Formula	Symmetry	Method	Result	experimental value
Mg5Ni6Ga	Immm, No. 71	DFT (r2SCAN)	g(E_F) 0.35 per eV per atom	-
SrPdZn2	R-3m	DFT (r2SCAN)	Re(ε) at 633 nm -9.6; imaginary relative permittivity (2nk) at 633 nm 7.0	-
CaAgAl6	P4/mmm, No. 123	DFT (r2SCAN)	mean atoms-in-molecules (AIM) charge on Ca 1.37 e; mean atoms-in-molecules (AIM) charge on Ag -2.73 e; mean atoms-in-molecules (AIM) charge on Al 0.31 e	-
PrRh2Ge2	I4/mmm, No. 139	DFT (r2SCAN)	bulk resistivity times mean free path along the axis where the product is largest 20.3 ×10⁻¹⁶ Ω m²	-
LiCaMoO4Cl	P21/m, No. 11	DFT (r2SCAN)	electron effective mass m_n* (density of states) 6.5 m0; N_c at 300 K 4.2e+20 per cm³; spacing of the two lowest CBs 0.08 eV; hole effective mass 12 m0; hole DOS mass m_dh 9.8 m0; effective density of states in the valence band at 300 K 7.7e+20 per cm³	-
Ti2AuIn	Pmmm, No. 47	DFT (r2SCAN)	largest on-site spin moment (sphere-integrated) 0.85 μ_B	-
TlNpO(PO4)	C2/c	r²SCAN+U	hull distance 49 meV/atom; D_calc 7.18 g/cm^3	-
BiScSe	P4/nmm, No. 129	r²SCAN+rVV10	mean atoms-in-molecules (AIM) charge on Bi -0.15 e; mean atoms-in-molecules (AIM) charge on Sc 1.61 e; mean atoms-in-molecules (AIM) charge on Se -1.46 e	-
NaBiCoF6	P-31c, No. 163	r²SCAN+U	E_form -2.60 eV/atom	-
C9H12Cl2CuN4	P-1, No. 2	r²SCAN+rVV10	site-projected magnetic moment of Cu 0.61 μ_B	-
W3Mn3B4	Amm2, No. 38	DFT (r2SCAN)	theoretical electronic band gap E_g with SOC included 0.00 eV	-
Ba2BiFeSe5	Pnma, No. 62	r²SCAN+rVV10	Pugh's ductility index (B/G) 1.85; P-wave velocity V_P 3.12 km s⁻¹; S-wave velocity V_S 1.75 km s⁻¹; average elastic wave velocity v_m 1.95 km s⁻¹; θ_D 187 K; minimal lattice thermal conductivity (k_min) 0.39 W/(m·K)	-
KMoP2O7	P21/c, No. 14	r²SCAN+U	average Bader volume of K 20.4 Å3; average Bader volume of Mo 12.8 Å3; average Bader volume of P 2.8 Å3; average Bader volume of O 16.0 Å3	-
Re3B	Cmcm, No. 63	DFT (r2SCAN)	rhenium 5d occupation number per atom 5.9; occupied Re 5d band centre relative to E_F -3.78 eV; boron 2p occupation number per atom 2.6; occupied B 2p band centre relative to E_F -5.35 eV	-
TiCuGa	Immm, No. 71	DFT (r2SCAN)	first-neighbor distance r(Cu–Ga) 2.39 angstrom; first-neighbor distance r(Ti–Cu) 2.77 angstrom	-
CePuIr2P2	P-3m1	DFT (r2SCAN)	E_form -1.23 eV/atom	-
Ba2SrAl2Si2	Immm	DFT (r2SCAN)	unscreened Drude ħω_p 2.15 eV; unscreened plasma energy (minimum over polarisation directions) 0.63 eV; lowest plasmon energy ħω_pl 10.87 eV; total solar absorptance of an opaque surface 59 %; fraction of daylight transmitted by a 10-nm-thick film 33 %; bandwidth of hyperbolic dispersion 0.27 eV	-
ZrRh	Pnma, No. 62	DFT (r2SCAN)	theoretical bandgap energy 0.00 eV	ZrRh (phase not stated): band gap 0 eV (a metal, no gap)
CrCoIrAl	F-43m, No. 216	DFT (r2SCAN)	Re(ε) at 633 nm 19; imaginary relative permittivity (2nk) at 633 nm 17	-
C20H30Cl2MnN8O4	P-1, No. 2	r²SCAN+rVV10	average Bader volume of Mn 10.4 Å3; average Bader volume of C 8.5 Å3; average Bader volume of O 15.8 Å3; average Bader volume of N 11.3 Å3; average Bader volume of H 6.2 Å3; average Bader volume of Cl 32.8 Å3	-
Pd6SnTe	P4/mmm, No. 123	DFT (r2SCAN)	closest Pd–Pd contact distance 2.81 angstrom; first-neighbor distance r(Pd–Sn) 2.81 angstrom; first-neighbor distance r(Pd–Te) 2.85 angstrom	-
K2TlAgBr4	Cmcm, No. 63	r²SCAN+rVV10	V_zz at the Ag nucleus -1.50 ×10²¹ V/m²; η of the EFG at Ag 0.96	-
RhSbTe	P21/c, No. 14	hybrid DFT (HSE06)	theoretical bandgap energy 0.00 eV	-
Ca6Pd2N	P21/c, No. 14	DFT (r2SCAN)	d ln M/d ln V -2.75; incompressibility K 37.0 GPa	-
Fe4Pt5Zn	P4/mmm, No. 123	DFT (r2SCAN)	N(E_F) with SOC 0.54 per eV per atom; spin-orbit-corrected cohesive energy E_coh 4.94 eV/atom	-
TmAuIn	P-62m	DFT (r2SCAN)	shear modulus of elasticity 44.8 GPa; tensile modulus 117 GPa; lateral contraction ratio ν 0.30; D_calc 12.1 g/cm^3; incompressibility K 96.7 GPa; elastic anisotropy index Aᵁ 1.7	-
AgZn2Al	Pmm2, No. 25	DFT (r2SCAN)	average Bader volume of Ag 18.4 Å3; average Bader volume of Zn 15.0 Å3; average Bader volume of Al 13.0 Å3	-
RbMgSnTe3	P21/m	r²SCAN+rVV10	mean atoms-in-molecules (AIM) charge on Rb 0.79 e; mean atoms-in-molecules (AIM) charge on Mg 1.60 e; mean atoms-in-molecules (AIM) charge on Sn 0.78 e; mean atoms-in-molecules (AIM) charge on Te -1.06 e	-
C8H14N2O5	Cc	r²SCAN+rVV10	electron effective mass m_n* (density of states) 8.5 m0; N_c at 300 K 6.3e+20 per cm³; spacing of the two lowest CBs 0.00 eV; hole effective mass 3.4 m0; hole DOS mass m_dh 4.5 m0; effective density of states in the valence band at 300 K 2.4e+20 per cm³	-
U2S3I2	C2/m, No. 12	r²SCAN+rVV10	total magnetic moment per atom 0.57 μ_B/atom	-
Rb4EuBr6	R-3c	r²SCAN+rVV10 shifted to the HSE06 gap	direct absorption edge (α = 1 μm⁻¹) 3.74 eV; theoretical absorption edge offset above E_g 0.67 eV; direct absorption edge (α = 10 μm⁻¹) 4.27 eV; coefficient of direct absorption for 589 nm light 0.00 per μm; ideal PCE at 0.5 μm absorber thickness (direct transitions only) 0.9 %	-
BiGaTe	Cm, No. 8	r²SCAN+rVV10	in-plane conduction-band effective mass 0.18 m0; electron effective mass m_n* (density of states) 0.42 m0; N_c at 300 K 6.9e+18 per cm³; spacing of the two lowest CBs 0.65 eV; hole effective mass 0.49 m0; in-plane hole effective mass 0.78 m0	-